DFT results

CoPt3(111) (Pm-3m, #221)
functional: r2SCAN
remark: on (111), O next to Co and Pt, H to Pt
r2SCAN energy of H2O fragments coadsorbed on neighboring sites: -0.03 eV